First-principles data

DFT-r2SCAN run on Al substituting for Cu at the metastable form of the coincidence interface of Al-terminated θ-CuAl2(001) with N-terminated WC-type TaN(0001), substituting for Cu 2.7 Å from the interface plane, one antisite atom per 1.08 nm², matched at 3:15 surface cells, rotated by 15°, TaN strained by 0.1% and -3.7% (remark: not checked against measurements; an idealized interface, with no sites tried inside the TaN; the clean interface may be only metastable; a lower structure may exist) finished: impurity segregation energy with respect to a substitutional lattice site in bulk CuAl2 (negative if bound) = -0.59 eV
r²SCAN+rVV10 run on Si substituting for Cu at the coincidence interface of Al-terminated θ-CuAl2(001) with two sheets of graphene, one solute atom per 1.08 nm², matched at 3:20 surface cells, rotated by 15°, graphene strained by 3.5% and -0.4% (remark: not checked against measurements; an idealized interface, with no sites tried inside the graphene) finished: ΔE_seg for the lowest-energy segregation site, bulk CuAl2 substitutional reference (negative = attractive) = -0.05 eV
DFT-PBEsol run on Si substituting for Al at the coincidence interface of Al-terminated θ-CuAl2(001) with O-terminated α-quartz SiO2(0001), one solute atom per 1.08 nm², matched at 3:5 surface cells, rotated by 15°, SiO2 strained by 3.5% and -0.4% (remark: not checked against measurements; an idealized interface, with no sites tried inside the SiO2; the partner has distorted) finished: ΔE_seg for the lowest-energy segregation site, bulk CuAl2 substitutional reference (negative = attractive) = -0.21 eV
DFT-r2SCAN run on Mn substituting for Al at the (101)[010] symmetric tilt grain boundary in θ-CuAl2, one solute atom per 0.92 nm² (remark: not checked against measurements; a lower structure of the clean boundary exists) finished: ΔE_seg for the lowest-energy segregation site, bulk CuAl2 substitutional reference (negative = attractive) = -0.13 eV
DFT-PBEsol run on Cu substituting for Al at the coincidence interface of Al-terminated θ-CuAl2(001) with Ti(0001), one antisite atom per 1.08 nm², matched at 3:15 surface cells, rotated by 15°, Ti strained by 0.1% and -3.6% (remark: not checked against measurements; an idealized interface, with no sites tried inside the Ti; the partner has distorted; the interface was relaxed in a higher electronic state) finished: ΔE_seg for the lowest-energy segregation site, bulk CuAl2 substitutional reference (negative = attractive) = -0.29 eV